Ir3Co4 in P-1, (010) surface, 10.4 Å film; PBEsol; work function 5.1 eV
IrB(010) surface in #62, film thickness 3.8 Å; PBEsol; work function 5.2 eV
IrNi$_5$(10$\bar{1}$0) surface in #189, film thickness 3.8 Å; r2SCAN (remark: doubtful); work function 4.3 eV
Au$_{13}$Cu$_2$(110) surface in #2, film thickness 7.9 Å; r2SCAN+SOC; work function 5.0 eV
Au$_2$Ag$_3$Zn$_6$(001) surface in #12, film thickness 10.0 Å; WC; work function 4.4 eV
V3Cr3Ge2 in R32, (10-10) surface, 9.4 Å film; PBEsol; work function 4.3 eV
Ir$_3$Rh$_3$Pt(0001) surface in #148, film thickness 8.8 Å; r2SCAN; work function 5.4 eV
TaPd$_2$(010) surface in #71, film thickness 7.7 Å; HISS; work function 4.5 eV
Ir3Rh, (0001) film, about 11 Å thick, with Zn for the outermost Ir; HSE06; work function 4.6 eV
Sr2Ag2In, (101) film, about 9 Å thick (on the ordered crystal's own axes), with Na for the outermost Sr; HISS; work function 2.9 eV
Ta$_3$Ru$_4$Al(110) surface in #123, film thickness 6.5 Å; r2SCAN; work function 4.7 eV
Zr$_2$Co$_2$Sn, (100)-oriented slab, about 11 Å thick, orientation given in the ordered crystal's axes, with iron in place of the outermost cobalt; r2SCAN (remark: doubtful); work function 3.5 eV